chalcopyrite ZnGeP2 (space group I-42d), Ni substituting for Zn, 1 in 8 by r²SCAN → lattice constant a 5.429 Å, lattice constant c 10.67 Å, mean distance from the doped site to its 4 nearest neighbours 2.219 Å, change in volume per atom -1.271 %
TaPd$_6$Bi (space group P4/mmm, #123), neutral vacant palladium site (next to 8 Pd and 4 Ta), 32-atom supercell by PBEsol → density of states within about 0.4 eV of the Fermi level 0.554 states/eV per atom